Simulation summary

Compound	Case	Functional	Remark	Lower limit of log10 of the uptake rate on W(110) over that on Si3N4 (400 °C)	Lower limit of log10 of the uptake rate on W(110) over that on Si3N4 (550 °C)	Upper limit of log10 of the uptake rate on W(110) over that on Si3N4 (400 °C)	Upper limit of log10 of the uptake rate on W(110) over that on Si3N4 (550 °C)
bare W(110) versus amorphous Si3N4 with 4.3 NH2 and 4.3 NH per nm²	initial uptake of Si2Cl6 after the inhibitor aniline (100 Pa; a full layer wherever it stays), under 10 Pa of precursor	transition-state theory on optB88-vdW//r2SCAN+rVV10 (no better than guessing on published processes)	r2SCAN+rVV10 missed its lab check on sticking probabilities; first steps on ideal surfaces, not a film's selectivity; one patch of a glass that a learned potential made; the limits are for a further step that takes 1 s or no time; the slab has a lower form; this approach missed its lab check on selectivity; uptake on W(110) is rough	-0.9	-3.0	2.1	2.7